First-principles data

According to r2SCAN + T-matrix and Boltzmann transport, the Y_B defect in cubic boron monophosphide (charge-neutral defect, Y displaced from the lattice site after relaxation) (remark: this method missed its lab check; may not be converged in the phonon mesh) has a lattice heat conductivity for 1 × 10¹⁷ defects per cubic centimetre at 300 K of 467 W/(m K), a kL (300 K, defect conc. 1e18 cm⁻³) of 432 W/(m K), a lattice thermal conductivity κl (300 K, 1e19 defects/cm³) of 297 W/(m K) and a lattice thermal conductivity at 300 K for a defect concentration of 1 × 10²⁰ cm⁻³ of 111 W/(m K).
At the r2SCAN + T-matrix and Boltzmann transport level, the As_P defect in cubic gallium monophosphide (neutral, defect concentration 1 × 10²⁰ cm⁻³) (remark: this method missed its lab check) shows a 300 K lattice thermal conductivity with phonon MFPs boundary-limited to 20 nm of 7.29 W/(m K), a 300 K lattice thermal conductivity with phonon MFPs boundary-limited to 100 nm of 17.7 W/(m K) and a 300 K lattice thermal conductivity with phonon MFPs boundary-limited to 1000 nm of 39.3 W/(m K).
At the r2SCAN + T-matrix and Boltzmann transport level, the Y_Ga defect in alpha-gallium sesquioxide (defect charge q = 0, n_def = 1 × 10^20 cm^-3, orientation-averaged) (remark: this method missed its lab check) shows a LTC at 300 K with the defect modelled solely by its mass difference ΔM of 16.2 W/(m K) and a κL (300 K, defect IFC perturbation only) of 14.6 W/(m K).
According to r2SCAN + T-matrix and Boltzmann transport, the Sb_P defect in zinc-blende indium monophosphide (F-43m) (neutral, defect concentration 1 × 10²⁰ cm⁻³) (remark: this method missed its lab check) has a 300 K lattice thermal conductivity with phonon MFPs boundary-limited to 20 nm of 4.09 W/(m K), a 300 K lattice thermal conductivity with phonon MFPs boundary-limited to 100 nm of 9.20 W/(m K) and a 300 K lattice thermal conductivity with phonon MFPs boundary-limited to 1000 nm of 17.7 W/(m K).
According to PBEsol (partly with r2SCAN force constants) + T-matrix and Boltzmann transport, the Gd_Al defect in wurtzite aluminium nitride (defect charge q = 0, n_def = 1 × 10^20 cm^-3, orientation-averaged) (remark: the same calculation in r2SCAN missed its lab check) has a LTC at 300 K with the defect modelled solely by its mass difference ΔM of 117 W/(m K) and a κL (300 K, defect IFC perturbation only) of 159 W/(m K).
According to HSE06 (partly with r2SCAN force constants) + T-matrix and Boltzmann transport, Na on Sn's site in rutile SnO2 (P42/mnm) (charge -3, no free-carrier scattering, 1e20 defects/cm³, averaged over directions) (remark: the same calculation in r2SCAN missed its lab check on dopants that give free carriers; the defect's scattering is probably a little low; the change in the bonds probably reaches beyond the atoms calculated) has a 300 K lattice thermal conductivity with phonon MFPs boundary-limited to 20 nm of 9.62 W/(m K), a 300 K lattice thermal conductivity with phonon MFPs boundary-limited to 100 nm of 16.7 W/(m K) and a 300 K lattice thermal conductivity with phonon MFPs boundary-limited to 1000 nm of 25.7 W/(m K).
At the HSE06 (partly with r2SCAN force constants) + T-matrix and Boltzmann transport level, the Cu_i defect in 3C-carborundum (F-43m) (+1 charge state, excluding phonon scattering by free carriers) (remark: the same calculation in r2SCAN missed its lab check on dopants that give free carriers; the defect's scattering is probably a little low; may not be converged in the phonon mesh) shows a lattice heat conductivity for 1 × 10¹⁷ defects per cubic centimetre at 300 K of 538 W/(m K), a kL (300 K, defect conc. 1e18 cm⁻³) of 512 W/(m K), a lattice thermal conductivity κl (300 K, 1e19 defects/cm³) of 413 W/(m K) and a lattice thermal conductivity at 300 K for a defect concentration of 1 × 10²⁰ cm⁻³ of 228 W/(m K).
At the HSE06 (partly with r2SCAN force constants) + T-matrix and Boltzmann transport level, the H_C defect in C (carbon) (Fd-3m) (q = 0, 1 unpaired e⁻, off-site H, n_def = 1 × 10²⁰ cm⁻³) (remark: the same calculation in r2SCAN missed its lab check; leaves out scattering by the defect's spin or reorientation; from a small supercell, whose images affect the defect strongly) shows a 300 K lattice thermal conductivity with phonon MFPs boundary-limited to 20 nm of 63.0 W/(m K), a 300 K lattice thermal conductivity with phonon MFPs boundary-limited to 100 nm of 167 W/(m K) and a 300 K lattice thermal conductivity with phonon MFPs boundary-limited to 1000 nm of 351 W/(m K).